{"compound": "otherwise H-terminated Si(001)-(2×1) with rebonded SB steps", "system": "reaction SiHCl3(g) → SiCl3* + H* (dissociative adsorption) at two neighbouring rebonded atoms at a step's foot (bare Si and bare Si), lateral cell area of 4.73 nm²", "method": "HSE06-D3(BJ)//r2SCAN+rVV10", "remark": "not checked against measurements", "adsorption energy prior to reaction, negative for binding [eV]": -0.55, "E_rxn (product vs. separated reactants) [eV]": -2.94}
{"compound": "α-cristobalite SiO₂(101) slab terminated by 4.9 single Si–OH groups per nm² of surface", "system": "etch step (*O)3Si(CF3) + HCl(g) → (*O)3SiCl + CHF3(g) (HCl replacing CF3), 1.63 nm² slab model", "method": "HSE06-D3(BJ)//r2SCAN+rVV10", "remark": "not checked against measurements", "pre-reaction adsorption energy (negative = favorable) [eV]": -0.30, "reaction energy from separated reactants to separated products [eV]": -1.38, "ΔE (separated reactants → adsorbed products) [eV]": -1.70, "energy required to desorb the volatile reaction product [eV]": 0.32}